Relaxed structures from a DFT study of the reaction (O)2Zr(NMe2)2* + H2O → (O)2Zr(NMe2)(OH)* + HNMe2 (co-reactant's ligand exchange; following O-H* + Zr(NMe2)4 → O-Zr(NMe2)3* + HNMe2 and then O-H* + O-Zr(NMe2)3* → (O)2Zr(NMe2)2* + HNMe2; the grafted Zr is bonded to two O and one OH of the surface) on amorphous SiO2 with 4.1 OH per nm²

They can include metastable forms, forms that only their symmetry keeps from distorting, and reference structures, such as a clean host or a free molecule. Many lattices were held, and may come from another functional. Learned potentials proposed many of the starting structures, and made any amorphous part.

A slab (2 C, 17 H, 1 N, 61 O, 29 Si and 1 Zr atoms), relaxed in r2SCAN+rVV10 with the first 34 atoms held:
111
Lattice="12.0481 0 0 -0.1842 12.0409 0 0 0 27.5" pbc="T T F"
H 6.495 8.504 6
H 1.397 2.37 6.221
H 5.891 4.253 6.189
H 11.44 11.547 6.236
O 0.269 11.59 6.618
O 0.771 2.226 6.933
O 8.161 3.645 7.092
H 10.634 4.226 7.212
Si 6.606 3.958 7.436
Si 6.571 8.685 7.449
Si 0.771 0.764 7.654
O 7.192 10.182 7.744
H 2.94 4.14 7.884
Si 9.444 3.98 8.027
O 5.941 2.668 8.148
O 7.549 7.546 8.092
O 5.076 8.57 8.086
O 2.237 0.405 8.21
O 6.488 5.182 8.481
O 9.145 0.083 8.704
O 11.695 0.874 8.784
O 9.067 5.368 8.81
O 3.884 10.753 8.875
O 9.703 2.679 8.951
Si 7.654 6.183 8.968
Si 7.948 10.878 9
Si 3.326 0.06 9.346
Si 10.2 1.178 9.301
Si 4.285 9.267 9.312
O 8.806 9.659 9.647
O 2.968 8.441 9.835
O 6.863 11.426 10.101
O 5.329 9.28 10.562
O 2.308 11.819 10.685
Si 3.018 4.298 9.337
O 2.994 5.891 9.492
O 4.474 1.165 9.665
Si 5.371 2.516 9.674
O 4.395 3.754 9.99
O 1.82 3.578 10.164
O 7.309 6.419 10.53
Si 2.84 7.029 10.601
O 6.538 2.616 10.823
O 10.37 1.088 10.9
Si 9.208 9.454 11.202
O 1.412 6.798 11.336
O 10.717 9.944 11.43
O 11.746 3.274 11.569
O 4.133 7.046 11.598
Si 1.316 3.314 11.685
O 9.008 7.944 11.694
Si 7.131 11.492 11.703
O 9.075 3.176 11.781
Si 10.48 2.348 11.918
Si 4.97 8.412 11.92
O 8.018 0.855 12.019
Si 7.644 2.424 12
Si 7.655 7.081 11.957
Si 2.016 0.283 12.14
O 8.201 10.356 12.101
O 1.957 1.912 12.232
O 0.337 11.774 12.347
O 6.425 8.024 12.478
O 1.71 4.569 12.66
Si 11.484 10.503 12.73
O 5.898 11.387 12.749
Si 1.18 6.112 12.805
O 4.008 9.285 12.876
O 7.917 6.049 13.156
O 0.336 9.282 13.265
O 2.764 11.632 13.274
O 10.755 1.773 13.402
O 11.727 6.132 13.421
O 7.207 2.715 13.538
O 1.998 7.147 13.775
O 10.39 11.102 13.799
Si 3.384 10.299 13.973
Si 10.394 0.567 14.407
Si 1.197 8.445 14.371
H 7.992 10.343 14.372
Si 5.978 11.32 14.402
Si 8.216 6.512 14.712
O 9.679 7.258 14.679
O 8.869 0.86 14.846
O 7.152 10.281 14.847
Si 7.547 1.812 14.866
Si 11.158 6.631 14.902
O 2.295 9.514 14.893
O 6.339 0.754 15.034
O 4.578 10.759 14.951
H 7.056 8.441 15.099
O 7.097 7.497 15.318
O 0.112 7.845 15.411
O 8.268 5.201 15.624
O 11.412 0.642 15.681
H 7.445 3.781 15.813
O 11.099 5.434 15.955
H 11.566 11.848 16.013
O 7.695 2.861 16.103
H 10.941 1.856 16.859
Zr 9.674 4.329 16.863
O 10.557 2.667 17.222
H 8.435 6.855 17.849
N 9.278 5.105 18.68
C 8.707 6.435 18.822
H 9.415 7.123 19.307
H 7.794 6.406 19.433
H 10.037 3.511 19.817
C 9.605 4.504 19.96
H 10.33 5.118 20.514
H 8.707 4.403 20.587

A slab (2 C, 17 H, 1 N, 61 O, 29 Si and 1 Zr atoms), relaxed in r2SCAN+rVV10 with the first 34 atoms held:
111
Lattice="12.0481 0 0 -0.1842 12.0409 0 0 0 27.5" pbc="T T F"
H 6.495 8.504 6
H 1.397 2.37 6.221
H 5.891 4.253 6.189
H 11.44 11.547 6.236
O 0.269 11.59 6.618
O 0.771 2.226 6.933
O 8.161 3.645 7.092
H 10.634 4.226 7.212
Si 6.606 3.958 7.436
Si 6.571 8.685 7.449
Si 0.771 0.764 7.654
O 7.192 10.182 7.744
H 2.94 4.14 7.884
Si 9.444 3.98 8.027
O 5.941 2.668 8.148
O 7.549 7.546 8.092
O 5.076 8.57 8.086
O 2.237 0.405 8.21
O 6.488 5.182 8.481
O 9.145 0.083 8.704
O 11.695 0.874 8.784
O 9.067 5.368 8.81
O 3.884 10.753 8.875
O 9.703 2.679 8.951
Si 7.654 6.183 8.968
Si 7.948 10.878 9
Si 3.326 0.06 9.346
Si 10.2 1.178 9.301
Si 4.285 9.267 9.312
O 8.806 9.659 9.647
O 2.968 8.441 9.835
O 6.863 11.426 10.101
O 5.329 9.28 10.562
O 2.308 11.819 10.685
Si 3.012 4.296 9.335
O 2.993 5.89 9.487
O 4.474 1.165 9.664
Si 5.367 2.518 9.671
O 4.389 3.754 9.99
O 1.814 3.574 10.16
O 7.31 6.416 10.531
Si 2.841 7.027 10.595
O 6.533 2.63 10.818
O 10.365 1.085 10.899
Si 9.208 9.462 11.207
O 1.409 6.794 11.325
O 10.714 9.945 11.454
O 11.744 3.266 11.571
O 4.13 7.044 11.595
Si 1.313 3.304 11.681
O 9.006 7.949 11.695
Si 7.128 11.494 11.705
O 9.072 3.182 11.77
Si 10.473 2.342 11.921
Si 4.967 8.411 11.918
O 8.003 0.864 12.011
Si 7.641 2.433 11.987
Si 7.654 7.087 11.954
Si 2.014 0.276 12.143
O 8.196 10.36 12.101
O 1.958 1.907 12.231
O 0.341 11.763 12.348
O 6.421 8.02 12.479
O 1.714 4.562 12.652
Si 1.185 6.104 12.79
Si 11.477 10.509 12.76
O 5.897 11.392 12.758
O 4.009 9.281 12.879
O 7.919 6.058 13.16
O 0.312 9.27 13.297
O 2.765 11.623 13.273
O 10.721 1.78 13.407
O 11.726 6.109 13.402
O 7.202 2.73 13.528
O 1.991 7.137 13.767
O 10.401 11.125 13.821
Si 3.379 10.291 13.977
Si 1.194 8.434 14.381
Si 5.963 11.335 14.41
Si 10.401 0.579 14.452
H 8.03 10.482 14.572
Si 8.211 6.528 14.709
O 9.692 7.236 14.697
O 8.829 0.823 14.809
Si 7.542 1.799 14.834
Si 11.17 6.604 14.879
O 2.303 9.49 14.898
O 7.133 10.307 14.887
O 6.304 0.783 15.031
O 4.57 10.757 14.956
H 7.073 8.474 15.082
O 7.115 7.532 15.319
O 0.132 7.784 15.425
O 8.246 5.217 15.632
O 11.339 0.649 15.743
H 7.443 3.76 15.799
O 11.091 5.369 15.914
O 7.759 2.858 16.073
H 11.093 1.355 16.391
Zr 9.662 4.311 16.799
O 10.506 2.56 17.351
H 9.256 7.074 17.651
H 11.084 2.469 18.114
N 9.323 5.177 18.577
C 9.15 6.62 18.641
H 8.151 6.88 19.016
H 9.9 7.079 19.3
H 9.283 3.453 19.779
C 9.189 4.538 19.871
H 8.206 4.752 20.314
H 9.956 4.894 20.574

A slab (2 C, 17 H, 1 N, 61 O, 29 Si and 1 Zr atoms), relaxed in r2SCAN+rVV10 with the first 34 atoms held:
111
Lattice="12.0481 0 0 -0.1842 12.0409 0 0 0 27.5" pbc="T T F"
H 6.495 8.504 6
H 1.397 2.37 6.221
H 5.891 4.253 6.189
H 11.44 11.547 6.236
O 0.269 11.59 6.618
O 0.771 2.226 6.933
O 8.161 3.645 7.092
H 10.634 4.226 7.212
Si 6.606 3.958 7.436
Si 6.571 8.685 7.449
Si 0.771 0.764 7.654
O 7.192 10.182 7.744
H 2.94 4.14 7.884
Si 9.444 3.98 8.027
O 5.941 2.668 8.148
O 7.549 7.546 8.092
O 5.076 8.57 8.086
O 2.237 0.405 8.21
O 6.488 5.182 8.481
O 9.145 0.083 8.704
O 11.695 0.874 8.784
O 9.067 5.368 8.81
O 3.884 10.753 8.875
O 9.703 2.679 8.951
Si 7.654 6.183 8.968
Si 7.948 10.878 9
Si 3.326 0.06 9.346
Si 10.2 1.178 9.301
Si 4.285 9.267 9.312
O 8.806 9.659 9.647
O 2.968 8.441 9.835
O 6.863 11.426 10.101
O 5.329 9.28 10.562
O 2.308 11.819 10.685
Si 3.016 4.295 9.334
O 2.996 5.89 9.479
O 4.473 1.165 9.663
Si 5.366 2.517 9.67
O 4.393 3.755 9.99
O 1.819 3.569 10.155
O 7.312 6.413 10.533
Si 2.84 7.025 10.589
O 6.531 2.619 10.819
O 10.358 1.086 10.9
Si 9.204 9.463 11.21
O 1.404 6.792 11.309
O 10.703 9.957 11.474
O 11.743 3.269 11.553
O 4.129 7.039 11.59
Si 1.312 3.303 11.675
O 9.003 7.95 11.698
Si 7.121 11.493 11.704
O 9.064 3.186 11.751
Si 10.468 2.354 11.908
Si 4.963 8.407 11.916
O 7.993 0.861 12.038
Si 7.639 2.434 11.989
Si 7.652 7.086 11.956
Si 2.011 0.273 12.145
O 8.187 10.358 12.101
O 1.953 1.905 12.23
O 0.335 11.765 12.36
O 6.417 8.017 12.478
O 1.71 4.564 12.644
O 5.879 11.377 12.74
Si 1.176 6.107 12.776
Si 11.456 10.527 12.785
O 4 9.273 12.876
O 7.916 6.063 13.168
O 0.273 9.285 13.343
O 2.761 11.615 13.274
O 10.709 1.812 13.402
O 11.717 6.11 13.383
O 7.21 2.753 13.529
O 1.979 7.147 13.747
O 10.374 11.166 13.831
Si 3.373 10.28 13.977
Si 1.179 8.427 14.391
Si 5.96 11.327 14.39
Si 10.405 0.626 14.462
H 8.033 10.472 14.502
Si 8.204 6.542 14.717
O 9.695 7.22 14.71
Si 7.52 1.825 14.843
O 8.851 0.901 14.882
Si 11.17 6.571 14.876
O 2.298 9.481 14.899
O 7.15 10.321 14.865
O 4.574 10.744 14.948
O 6.304 0.778 14.995
H 7.084 8.504 15.077
O 7.117 7.562 15.315
O 0.137 7.745 15.433
O 11.41 0.68 15.709
O 8.194 5.238 15.656
H 7.288 3.755 15.855
O 11.086 5.304 15.867
O 7.635 2.867 16.107
H 11.279 1.429 16.326
Zr 9.603 4.332 16.791
O 10.288 2.522 17.305
H 9.741 1.766 17.541
H 8.334 6.905 17.739
N 9.301 5.217 18.573
C 8.719 6.547 18.696
H 9.46 7.27 19.064
H 7.88 6.535 19.407
H 10.209 3.722 19.745
C 9.759 4.71 19.857
H 10.508 5.381 20.301
H 8.922 4.632 20.566

A slab (2 C, 17 H, 1 N, 61 O, 29 Si and 1 Zr atoms), relaxed in r2SCAN+rVV10 with the first 34 atoms held:
111
Lattice="12.0481 0 0 -0.1842 12.0409 0 0 0 27.5" pbc="T T F"
H 6.495 8.504 6
H 1.397 2.37 6.221
H 5.891 4.253 6.189
H 11.44 11.547 6.236
O 0.269 11.59 6.618
O 0.771 2.226 6.933
O 8.161 3.645 7.092
H 10.634 4.226 7.212
Si 6.606 3.958 7.436
Si 6.571 8.685 7.449
Si 0.771 0.764 7.654
O 7.192 10.182 7.744
H 2.94 4.14 7.884
Si 9.444 3.98 8.027
O 5.941 2.668 8.148
O 7.549 7.546 8.092
O 5.076 8.57 8.086
O 2.237 0.405 8.21
O 6.488 5.182 8.481
O 9.145 0.083 8.704
O 11.695 0.874 8.784
O 9.067 5.368 8.81
O 3.884 10.753 8.875
O 9.703 2.679 8.951
Si 7.654 6.183 8.968
Si 7.948 10.878 9
Si 3.326 0.06 9.346
Si 10.2 1.178 9.301
Si 4.285 9.267 9.312
O 8.806 9.659 9.647
O 2.968 8.441 9.835
O 6.863 11.426 10.101
O 5.329 9.28 10.562
O 2.308 11.819 10.685
Si 3.012 4.296 9.335
O 2.993 5.891 9.487
O 4.474 1.165 9.664
Si 5.366 2.519 9.671
O 4.388 3.754 9.99
O 1.813 3.576 10.161
O 7.31 6.417 10.531
Si 2.841 7.028 10.595
O 6.532 2.631 10.819
O 10.364 1.085 10.899
Si 9.209 9.463 11.207
O 1.409 6.796 11.326
O 10.714 9.95 11.452
O 11.743 3.266 11.573
O 4.13 7.044 11.596
Si 1.312 3.306 11.682
O 9.007 7.95 11.696
Si 7.127 11.493 11.705
O 9.071 3.181 11.772
Si 10.472 2.341 11.923
Si 4.967 8.411 11.918
O 8.001 0.864 12.012
Si 7.64 2.433 11.99
Si 7.655 7.088 11.953
Si 2.015 0.279 12.142
O 8.196 10.36 12.101
O 1.96 1.91 12.232
O 0.34 11.769 12.348
O 6.421 8.02 12.48
O 1.71 4.564 12.655
Si 1.183 6.108 12.791
Si 11.478 10.513 12.758
O 5.897 11.388 12.758
O 4.008 9.281 12.878
O 7.92 6.058 13.158
O 0.318 9.275 13.289
O 2.766 11.626 13.273
O 10.721 1.779 13.409
O 11.723 6.117 13.402
O 7.2 2.73 13.531
O 1.989 7.14 13.769
O 10.403 11.126 13.822
Si 3.379 10.293 13.975
Si 1.194 8.44 14.378
Si 5.964 11.331 14.41
Si 10.398 0.58 14.454
H 8.029 10.475 14.574
Si 8.208 6.528 14.708
O 9.687 7.24 14.7
O 8.826 0.824 14.809
Si 7.538 1.799 14.838
Si 11.169 6.615 14.877
O 2.302 9.495 14.897
O 7.132 10.302 14.888
O 6.301 0.78 15.03
O 4.57 10.755 14.955
H 7.062 8.465 15.083
O 7.108 7.524 15.319
O 0.127 7.798 15.421
O 8.248 5.215 15.63
O 11.328 0.649 15.751
H 7.426 3.749 15.812
O 11.098 5.384 15.917
O 7.747 2.851 16.082
H 11.072 1.353 16.396
Zr 9.665 4.346 16.811
O 10.509 2.588 17.347
H 9.178 7.135 17.635
H 11.182 2.558 18.034
N 9.357 5.251 18.577
C 9.148 6.69 18.635
H 8.167 6.927 19.07
H 9.923 7.176 19.243
H 9.446 3.544 19.803
C 9.322 4.627 19.886
H 8.362 4.818 20.385
H 10.118 5.019 20.536
